We ran r2SCAN+rVV10 on Cs3SbSe4 (Pnma) and found that its effective mass of electrons is 0.76 m0.
We ran r2SCAN meta-GGA on tetragonal CaCdO₂ (#123) and found that its effective mass of electrons is 0.22 m0.